formula	space group	case	functional	remark	result
rhombohedral CsIrS2	R3m	-	GGA-PBEsol	-	Debye temperature derived from elastic moduli 281.9 K
monoclinic Sr2MgAlIn2	Cm	under uniaxial strain of +0.75% in the [010] direction	PET-OMAD-S (machine-learned potential)	without LO-TO splitting	top zone-centre optical mode 234 cm⁻¹
orthorhombic ZrNbN2	Pmma	-	PET-OMat-S (machine-learned potential)	-	bulk modulus B_0 265 GPa
orthorhombic Hf2IrSi2	Immm	-	GGA-PBEsol	-	formation energy per atom -0.99 eV per atom